{"formula": "BaB₂HfO₆", "sg": "R3̄", "case": "+2% axial strain in the [112̄0] direction", "xc": "M05-2X", "computed electronic band gap [eV]": 9.7}
{"formula": "Zr₂Ag₃ intermetallic", "sg": "P4/nmm", "case": "+1% equibiaxial strain in (100)", "xc": "mBEEF", "average DOS within approximately ±0.2 eV of the Fermi level [states/eV per atom]": 0.580}
{"formula": "aluminum cobalt germanide (AlCo₃Ge₂)", "sg": "P6/mmm", "case": "using the SnCo₃Ge₂ cell parameters", "xc": "HSE06", "computed electronic band gap [eV]": 0.0}
{"formula": "Li₃PSe₄", "sg": "P4̄3m", "xc": "PBEsol", "formation energy from the elements [eV/atom]": -0.7}
{"formula": "ordered InAs₀.₆Sb₀.₄", "sg": "Imm2", "xc": "PET-MAD-S 1.6 (machine-learned potential)", "polycrystalline shear modulus in the Voigt-Reuss-Hill approximation [GPa]": 22.69, "Young's modulus (Voigt–Reuss–Hill average) [GPa]": 59.06, "Hill-averaged Poisson ratio": 0.301, "empirical Vickers hardness estimate [GPa]": 3.427, "speed of sound (longitudinal, polycrystalline) [km s⁻¹]": 3.773, "polycrystalline transverse sound velocity [km s⁻¹]": 2.012}
{"formula": "Cs₃Br₂Cl", "sg": "Cmcm", "xc": "SevenNet-l3i5 (machine-learned potential)", "volume per atom [Å^3/atom]": 48}
{"formula": "Na₂CdSbH", "sg": "P4/mmm", "xc": "r2SCAN", "formation energy from the elements [eV/atom]": -0.3}
{"formula": "barium beryllium silicide (BaBeSi)", "sg": "Pnma", "xc": "PET-OMAD-S (machine-learned potential)", "bulk modulus B [GPa]": 40}
{"formula": "RhAg₂Zn₄ intermetallic", "sg": "I4/mmm", "xc": "OFR2", "average DOS within approximately ±0.2 eV of the Fermi level [states/eV per atom]": 0.302}
{"formula": "Mg₂SnSiP₄", "sg": "I4̄", "xc": "LDA", "remark": "doubtful: it includes the strain energy of another functional's geometry", "formation energy from the elements [eV/atom]": -0.4}
{"formula": "yttrium cobalt silicide (YCoSi)", "sg": "P4/nmm", "xc": "PBEsol", "volume per atom [Å^3/atom]": 17}
{"formula": "Sr₄Sn₂TeSe₅", "sg": "C2/m", "xc": "MACE-MPA-0 (machine-learned potential)", "volume per atom [Å^3/atom]": 32}
{"formula": "TeAsCl", "sg": "P3m1", "xc": "LDA", "softest optical mode frequency at q = 0 (negative if unstable) [cm-1]": 111.7}
{"formula": "CaMgIn intermetallic", "sg": "P4/nmm", "case": "under 4 GPa", "xc": "r²SCAN+SOC", "average DOS within approximately ±0.2 eV of the Fermi level [states/eV per atom]": 0.364}
{"formula": "Li2Nb2Se3S", "sg": "P3m1", "xc": "PBEsol", "directionally averaged hole effective mass (harmonic mean) [m_e]": 0.655, "polycrystalline shear modulus in the Voigt-Reuss-Hill approximation [GPa]": 53.59, "Young's modulus (Voigt–Reuss–Hill average) [GPa]": 130.3, "second-order elastic constant C11 [GPa]": 171.9, "second-order elastic constant C12 [GPa]": 44.43}
{"formula": "sodium calcium silver bromide (NaCa₂AgBr₆)", "sg": "R3", "xc": "r²SCAN+D3(BJ)-ATM", "remark": "doubtful: it includes the strain energy of another functional's geometry", "formation energy from the elements [eV/atom]": -2.0}
{"formula": "TiGeO₄", "sg": "I4̄m2", "case": "+2% equibiaxial strain in (001)", "xc": "r2SCAN", "length of lattice vector a [Å]": 3.783, "lattice parameter c [Å]": 9.421, "ρ [g/cm^3]": 4.546, "average nearest-neighbor distance ⟨dNN⟩ [Å]": 1.903, "shortest center-to-vertex distance in the Ti coordination polyhedron [Å]": 1.953, "distance from titanium to the furthest atom in its first coordination sphere [Å]": 1.985}
{"formula": "Zr4C2SSe", "sg": "P-6m2", "xc": "HSE06", "bulk modulus B [GPa]": 170}
{"formula": "SrHfF6", "sg": "R-3m", "xc": "MS0", "remark": "doubtful", "directionally averaged hole effective mass (harmonic mean) [m_e]": 2.944}
{"formula": "K₆B₂SbAsP₂", "sg": "P1", "xc": "SevenNet-l3i5 (machine-learned potential)", "polycrystalline transverse sound velocity [km s⁻¹]": 1.544, "Debye temperature from elastic wave velocities [K]": 161.5}
{"formula": "cesium niobium chloride (CsNbCl₆)", "sg": "R3̄m", "xc": "PBEsol", "remark": "doubtful", "directionally averaged hole effective mass (harmonic mean) [m_e]": 2.077}
{"formula": "NbW₃ intermetallic", "sg": "Fm3̄m", "xc": "LDA", "remark": "without LO-TO splitting", "ω_max(Γ) [cm-1]": 247}
{"formula": "Ca3Cd", "sg": "Pm-3m", "xc": "HISS", "average DOS within approximately ±0.2 eV of the Fermi level [states/eV per atom]": 0.719}
{"formula": "ordered Cd₀.₅Zn₀.₅S", "sg": "P4̄m2", "xc": "HSE06", "computed direct gap Eg,dir [eV]": 2.370}